Calculated properties

With r²SCAN, we obtain for the 151Eu Mössbauer spectrum of EuCo2(AsO4)2 (space group R-3) an isomer shift against EuF3 (Eu) of -14.3 mm/s, a quadrupole coupling (Eu) of 3.47 mm/s, a field gradient Vzz (Eu) of 2.76 ×10²¹ V/m² and a field gradient's asymmetry (Eu) of 0.00.
Calculations on europium-151 Mössbauer spectra of EuAgAs (space group P63/mmc, #194) with r²SCAN yield an isomer shift against EuF3 (Eu) of -11.3 mm/s, a quadrupole coupling (Eu) of 0.58 mm/s, a field gradient Vzz (Eu) of 0.46 ×10²¹ V/m² and a field gradient's asymmetry (Eu) of 0.00.
Calculations on europium-151 Mössbauer spectra of C15H13Cl3EuN3O (space group P-1, #2) with r²SCAN+rVV10 yield an isomer shift against EuF3 (Eu) of 0.5 mm/s.
Calculations on europium-151 Mössbauer spectra of EuMnOTe2 (space group C2/m, #12) with r²SCAN yield an isomer shift against EuF3 (Eu) of -7.5 mm/s.
Calculations on europium-151 Mössbauer spectra of 6H-Ba3EuRu2O9 with r²SCAN yield an isomer shift against EuF3 (Eu) of -0.7 mm/s.
With r²SCAN, we obtain for europium-151 Mössbauer spectra of SrEu(CN2)I2 (space group Cm, #8) an isomer shift against EuF3 (Eu) of -13.3 mm/s, a quadrupole coupling (Eu) of 9.85 mm/s, a field gradient Vzz (Eu) of 7.84 ×10²¹ V/m² and a field gradient's asymmetry (Eu) of 0.72.
Calculations on europium-151 Mössbauer spectra of BaEuI2F2 (space group P4mm, #99) with r²SCAN+rVV10 yield an isomer shift against EuF3 (Eu) of -14.9 mm/s, a quadrupole coupling (Eu) of 14.02 mm/s, a field gradient Vzz (Eu) of 11.2 ×10²¹ V/m² and a field gradient's asymmetry (Eu) of 0.00.
With r²SCAN, we obtain for the 151Eu Mössbauer spectrum of Eu2(CN2)Br2 (space group C2/m) an isomer shift against EuF3 (Eu) of -13.5 mm/s, a quadrupole coupling (Eu) of 6.63 mm/s, a field gradient Vzz (Eu) of 5.28 ×10²¹ V/m² and a field gradient's asymmetry (Eu) of 0.72.
With r²SCAN+rVV10, we obtain for the 151Eu Mössbauer spectrum of C4H5EuN2O7S (space group P21/c) an isomer shift against EuF3 (Eu) of 0.9 mm/s.
With r²SCAN, we obtain for the 151Eu Mössbauer spectrum of Ba2EuReO6 (space group Fm-3m) an isomer shift against EuF3 (Eu) of -4.2 mm/s and a quadrupole coupling (Eu) of 0.00 mm/s.
With r²SCAN, we obtain for europium-151 Mössbauer spectra of Ba2EuAlO5 (space group P21, #4) an isomer shift against EuF3 (Eu) of 2.3 mm/s.
Calculations on europium-151 Mössbauer spectra of SrEuZn2O2S2 (space group P3m1, #156) with r²SCAN yield an isomer shift against EuF3 (Eu) of -11.1 mm/s, a quadrupole coupling (Eu) of 23.99 mm/s, a field gradient Vzz (Eu) of 19.1 ×10²¹ V/m² and a field gradient's asymmetry (Eu) of 0.00.
With r²SCAN+rVV10, we obtain for europium-151 Mössbauer spectra of CsEuSiS4 (space group P212121, #19) an isomer shift against EuF3 (Eu) of -3.1 mm/s.
With r²SCAN, we obtain for the 151Eu Mössbauer spectrum of EuPuF6 (space group R-3m) an isomer shift against EuF3 (Eu) of -6.0 mm/s.
With r²SCAN, we obtain for the 151Eu Mössbauer spectrum of Sr2Eu(PO4)2 (space group R-3m) an isomer shift against EuF3 (Eu) of -15.3 mm/s, a quadrupole coupling (Eu) of -28.81 mm/s, a field gradient Vzz (Eu) of -22.9 ×10²¹ V/m² and a field gradient's asymmetry (Eu) of 0.00.
With r²SCAN, we obtain for europium-151 Mössbauer spectra of Na2EuP4O12 (space group P4/nbm, #125) an isomer shift against EuF3 (Eu) of -14.8 mm/s, a quadrupole coupling (Eu) of 5.29 mm/s, a field gradient Vzz (Eu) of 4.21 ×10²¹ V/m² and a field gradient's asymmetry (Eu) of 0.00.
With r²SCAN, we obtain for europium-151 Mössbauer spectra of EuAu2AlSi (space group P4/nmm, #129) an isomer shift against EuF3 (Eu) of -9.1 mm/s, a quadrupole coupling (Eu) of 7.03 mm/s, a field gradient Vzz (Eu) of 5.59 ×10²¹ V/m² and a field gradient's asymmetry (Eu) of 0.06.
Calculations on the 151Eu Mössbauer spectrum of La2EuRhPt2Pb3 (space group Amm2) with r²SCAN yield an isomer shift against EuF3 (Eu) of -7.7 mm/s, a quadrupole coupling (Eu) of 3.83 mm/s, a field gradient Vzz (Eu) of 3.04 ×10²¹ V/m² and a field gradient's asymmetry (Eu) of 0.08.
Calculations on europium-151 Mössbauer spectra of NaEuGa4 (space group P-6m2, #187) with r²SCAN yield an isomer shift against EuF3 (Eu) of -8.0 mm/s, a quadrupole coupling (Eu) of 5.61 mm/s, a field gradient Vzz (Eu) of 4.46 ×10²¹ V/m² and a field gradient's asymmetry (Eu) of 0.04.
Calculations on europium-151 Mössbauer spectra of EuGa2Sb2O7 (space group R32, #155) with r²SCAN yield an isomer shift against EuF3 (Eu) of -13.0 mm/s, a quadrupole coupling (Eu) of -10.92 mm/s, a field gradient Vzz (Eu) of -8.69 ×10²¹ V/m² and a field gradient's asymmetry (Eu) of 0.00.
Calculations on europium-151 Mössbauer spectra of EuAt2·2H2O (space group C2/c, #15) with r²SCAN yield an isomer shift against EuF3 (Eu) of -15.3 mm/s, a quadrupole coupling (Eu) of 16.27 mm/s, a field gradient Vzz (Eu) of 12.9 ×10²¹ V/m² and a field gradient's asymmetry (Eu) of 0.62.
Calculations on europium-151 Mössbauer spectra of NaEuP2S6 (space group P-1, #2) with r²SCAN yield an isomer shift against EuF3 (Eu) of -4.8 mm/s.
With r²SCAN+rVV10, we obtain for the 151Eu Mössbauer spectrum of EuUTe4 (space group Imm2) an isomer shift against EuF3 (Eu) of -8.3 mm/s, a quadrupole coupling (Eu) of 2.14 mm/s, a field gradient Vzz (Eu) of 1.71 ×10²¹ V/m² and a field gradient's asymmetry (Eu) of 0.84.
Calculations on europium-151 Mössbauer spectra of CsEuBr3 (space group Pnma, #62) with r²SCAN+rVV10 yield an isomer shift against EuF3 (Eu) of -13.6 mm/s, a quadrupole coupling (Eu) of -1.48 mm/s, a field gradient Vzz (Eu) of -1.18 ×10²¹ V/m² and a field gradient's asymmetry (Eu) of 0.83.
Calculations on europium-151 Mössbauer spectra of EuCl3·6H2O (space group P2/c, #13) with r²SCAN+rVV10 yield an isomer shift against EuF3 (Eu) of 1.6 mm/s.
Calculations on europium-151 Mössbauer spectra of Rb2EuCl4 (space group I4/mmm, #139) with r²SCAN+rVV10 yield an isomer shift against EuF3 (Eu) of -12.8 mm/s, a quadrupole coupling (Eu) of -3.37 mm/s, a field gradient Vzz (Eu) of -2.68 ×10²¹ V/m² and a field gradient's asymmetry (Eu) of 0.00.
With r²SCAN, we obtain for europium-151 Mössbauer spectra of Eu2Rh3Ga9 (space group Cmcm, #63) an isomer shift against EuF3 (Eu) of -7.9 mm/s, a quadrupole coupling (Eu) of -2.25 mm/s, a field gradient Vzz (Eu) of -1.79 ×10²¹ V/m² and a field gradient's asymmetry (Eu) of 0.39.
With r²SCAN, we obtain for europium-151 Mössbauer spectra of Eu3BiHf4O14 (space group R-3m, #166) an isomer shift against EuF3 (Eu) of 0.0 mm/s.
With r²SCAN+rVV10, we obtain for europium-151 Mössbauer spectra of BaEuPBr (space group R3m, #160) an isomer shift against EuF3 (Eu) of -10.5 mm/s, a quadrupole coupling (Eu) of 10.71 mm/s, a field gradient Vzz (Eu) of 8.52 ×10²¹ V/m² and a field gradient's asymmetry (Eu) of 0.00.
With r²SCAN, we obtain for europium-151 Mössbauer spectra of EuMnH5 (space group Pnma, #62) an isomer shift against EuF3 (Eu) of -9.6 mm/s, a quadrupole coupling (Eu) of 6.06 mm/s, a field gradient Vzz (Eu) of 4.82 ×10²¹ V/m² and a field gradient's asymmetry (Eu) of 0.29.
Calculations on europium-151 Mössbauer spectra of SrEuMnSe3 (space group Cmcm, #63) with r²SCAN+rVV10 yield an isomer shift against EuF3 (Eu) of -10.8 mm/s, a quadrupole coupling (Eu) of 6.95 mm/s, a field gradient Vzz (Eu) of 5.53 ×10²¹ V/m² and a field gradient's asymmetry (Eu) of 0.35.
Calculations on europium-151 Mössbauer spectra of EuAuCd (space group Pnma, #62) with r²SCAN yield an isomer shift against EuF3 (Eu) of -7.6 mm/s, a quadrupole coupling (Eu) of 8.06 mm/s, a field gradient Vzz (Eu) of 6.41 ×10²¹ V/m² and a field gradient's asymmetry (Eu) of 0.38.